DFT results

amorphous Ga-Zn-O with Ga:Zn = 1:5, Zn atom (bonded to 4 O; 3.59 Å from the defect) at interstitial H (charge -1; as H on metal; nearest metals Zn at 1.7 Å, Zn at 1.7 Å, Zn at 2.2 Å, Zn at 2.8 Å and Zn at 3.4 Å)
functional: LAK on r2SCAN geometries
remark: such values missed their lab check; a learned potential made the glass; usually not the lowest form at this charge; the sign means little, as η is near 1
C_Q (e²qQ/h) of ⁶⁷Zn: -7.3 MHz

amorphous In-Zn-O with In:Zn = 1:5, Zn atom (bonded to 4 O; 3.45 Å from the defect) at interstitial H (charge +1; as a hydroxyl; nearest metals Zn at 2.3 Å, Zn at 2.4 Å, Zn at 2.6 Å, Zn at 2.7 Å and Zn at 2.8 Å)
functional: r2SCAN meta-GGA
remark: such values missed their lab check; a learned potential made the glass; includes a lasting rearrangement of the glass
C_Q (e²qQ/h) of ⁶⁷Zn: 13.6 MHz
asymmetry η_Q of the quadrupole coupling tensor: 0.56

amorphous In-Zn-O with In:Zn = 1:2, Zn atom (bonded to 4 O; to 5 O without the defect; 2.42 Å from the defect) at an O vacancy (charge 0; the missing O was bonded to 3 In and 2 Zn; nearest metals Zn at 1.6 Å, In at 1.9 Å, In at 2.4 Å, Zn at 2.4 Å and In at 2.7 Å)
functional: HSE06 on r2SCAN geometries
remark: such values missed their lab check; a learned potential made the glass; includes a lasting rearrangement of the glass
C_Q (e²qQ/h) of ⁶⁷Zn: 18.1 MHz

In-Ga-Zn oxide (amorphous, 2:1:3 metal atomic ratio), Zn atom (bonded to 5 O; 3.46 Å from the defect) at an O vacancy (charge +2; the missing O was bonded to 2 In and 1 Zn; nearest metals In at 2.3 Å, In at 2.5 Å, Zn at 2.8 Å, Ga at 2.9 Å and Ga at 3.0 Å)
functional: r2SCAN meta-GGA
remark: such values missed their lab check; a learned potential made the glass
C_Q (e²qQ/h) of ⁶⁷Zn: 17.3 MHz
asymmetry η_Q of the quadrupole coupling tensor: 0.77

amorphous In-Zn oxide (In:Zn = 2:1), Zn atom (bonded to 4 O; 3.20 Å from the defect) at an O vacancy with one H 2.8 Å away (charge -1; as H on metal; the missing O was bonded to 3 In; the metals nearest to the vacant site are In at 1.4 Å, Zn at 2.0 Å, Zn at 2.4 Å, In at 2.5 Å and Zn at 3.2 Å)
functional: r2SCAN meta-GGA
remark: such values missed their lab check; a learned potential made the glass; the structure isn't a minimum in HSE06; it may ionize in a larger cell; metals trap two of the electrons, and in HSE06 such forms are almost never as stable as charge +1
C_Q (e²qQ/h) of ⁶⁷Zn: 13.7 MHz
asymmetry η_Q of the quadrupole coupling tensor: 0.68

amorphous Ga-Zn-O with Ga:Zn = 1:2, Zn atom (bonded to 4 O; 3.59 Å from the defect) at an O vacancy holding one H (charge -1; as H on metal; the missing O was bonded to 3 Ga; nearest metals Ga at 1.5 Å, Ga at 1.9 Å, Ga at 2.0 Å, Zn at 2.5 Å and Zn at 3.4 Å)
functional: LAK on r2SCAN geometries
remark: such values missed their lab check; a learned potential made the glass; it may ionize in a larger cell; metals trap two of the electrons, and in HSE06 such forms are almost never as stable as charge +1; the sign means little, as η is near 1
C_Q (e²qQ/h) of ⁶⁷Zn: 24.7 MHz

In-Ga-Zn oxide (amorphous, 1:3:6 metal atomic ratio), Zn atom (bonded to 4 O; 2.61 Å from the defect) at an O vacancy with one H 2.9 Å away (charge -1; as H on metal; the missing O was bonded to 1 Ga and 2 Zn; the metals nearest to the vacant site are Ga at 1.5 Å, Zn at 1.7 Å, Zn at 1.8 Å, Zn at 2.7 Å and Ga at 3.3 Å)
functional: HSE06 on r2SCAN geometries
remark: such values missed their lab check; a learned potential made the glass; metals trap two of the electrons, and in HSE06 such forms are almost never as stable as charge +1
C_Q (e²qQ/h) of ⁶⁷Zn: 28.6 MHz

amorphous Ga-Zn-O with Ga:Zn = 1:1, Zn atom (bonded to 4 O at 1.91 to 2.04 Å), no defects, quench #8
functional: r2SCAN with semicore states
remark: such values missed their lab check; a learned potential made the glass
C_Q (e²qQ/h) of ⁶⁷Zn: 22.0 MHz